At the PET-MAD level, double perovskite Ba2LuTaO6 (temperature: 3200) shows a linear thermal expansivity α averaged over 300–3200 K in MD with a foundation potential of 11.2 10⁻⁶/K and an axial CTE anisotropy α_max − α_min (300–3200 K, universal MLIP MD) of 0.0 10⁻⁶/K.